Simulation summary

Compound  Symmetry  Theory  Result
Sc2TiN3  #164  DFT-PBEsol  logarithmic average phonon frequency ω_log 42.2 meV; λL (clean limit) 51 nm; coherence length ξ of the defect-free superconductor 3608 nm; product λ⟨ω²⟩ of EPC constant and mean square phonon frequency 814 meV²
Ba2H3Br  #164  r²SCAN+rVV10  crystal density 4.63 g/cm³; energy relative to the most stable decomposition products -2 meV/atom; atomisation energy per atom 3.34 eV/atom